DFT results

According to LDA, monolayer PtSe2 on monolayer HfS2 in antiparallel AbC BaC stacking (sites lettered from the bottom, anions in capitals, strained to a common lattice) (remark: not checked against measurements) has a theoretical energy gap of 0.27 eV.
According to B3LYP-D4/C-PCM with no outer waters, [WO(OH)4(H2O)]⁻ in aqueous solution (distorted octahedral, doublet) has an internuclear distance between the most positively charged H and the O bonded to it of 0.970 Å, a zero-point vibrational energy of 206.3 kJ/mol and a coordination number of W of 6.